Calculated properties

Within ωB97X-D3(BJ), gaseous Nb(tBu)F4⁺ (doublet, cation of: (tert-butyl)tetrafluoroniobium) (remark: the ion is at best metastable) is found to have a zero-point energy of 3.525 eV.
Within ωB97X-D3(BJ), gaseous Cu(dmae)2 (name: bis(2-dimethylaminoethoxo)copper) is found to have a zero-point energy of 7.957 eV.
gaseous NbF5(thf) (name: pentafluoro(tetrahydrofuran)niobium) was studied in ωB97X-D3(BJ), where its zero-point energy equals 3.585 eV.
Within ωB97X-D3(BJ), gaseous TiH(vinyl)3⁺ (doublet, rearranged, cation of: hydridotrivinyltitanium) is found to have a zero-point energy of 3.707 eV.
Within ωB97X-D3(BJ), gaseous Nb(O)Et3 (name: triethyloxoniobium) is found to have a zero-point energy of 5.312 eV.
gaseous Fe(chd)(CO)3⁻ (doublet, rearranged, anion of: tricarbonyl(1,3-cyclohexadiene)iron) was studied in ωB97X-D3(BJ), where its zero-point energy equals 4.052 eV.
Within ωB97X-D3(BJ), gaseous LaCl2(OEt)⁻ (doublet, anion of: dichloro(ethoxo)lanthanum) is found to have a zero-point energy of 1.930 eV.
Within ωB97X-D3(BJ), gaseous YCp2(SiH3)⁻ (doublet, anion of: bis(cyclopentadienyl)(silyl)yttrium) is found to have a zero-point energy of 5.188 eV.
Within ωB97X-D3(BJ), gaseous ScCl3(thf)⁺ (doublet, cation of: trichloro(tetrahydrofuran)scandium) is found to have a zero-point energy of 3.361 eV.
gaseous WCl5(NMe3)⁺ (singlet, cation of: pentachloro(trimethylamine)tungsten) was studied in ωB97X-D3(BJ), where its zero-point energy equals 3.638 eV.
Within ωB97X-D3(BJ), gaseous Cr(CO)5(PH3)⁺ (doublet, cation of: pentacarbonyl(phosphine)chromium) is found to have a zero-point energy of 1.896 eV.
gaseous TaCl4(Me-amd)⁺ (doublet, cation of: tetrachloro(N,N'-dimethylacetamidinato)tantalum) was studied in ωB97X-D3(BJ), where its zero-point energy equals 3.717 eV.